Q: What does r2SCAN give for a neutral vacancy on the O sublattice (4-fold site) in orthorhombic ZnSiO3 (zinc metasilicate) (Pnma, orthorhombic) (40-site supercell)?
A: The computed largest eigenvalue gap in the neighborhood of the Fermi level is 2.969 eV and the computed HOMO-LUMO gap is 2.969 eV.

Q: What does HSE06 give for the (1 1 0) surface plane of B2 AgLa (13.3 Å slab) (remark: doubtful: it includes the strain energy of another functional's geometry)?
A: The specific surface energy is 0.8 J m⁻².